Simulation summary

| crystal | space group | functional | relative energy E_rel (reference: R32 structure) [meV atom⁻¹] |
|---|---|---|---|
| ilmenite-type ZnSnO3 | - | DFT-PBE | -7.11 |
| cubic Ag3SI | Pm-3m, #221 | vdW-DF2 | 28.09 |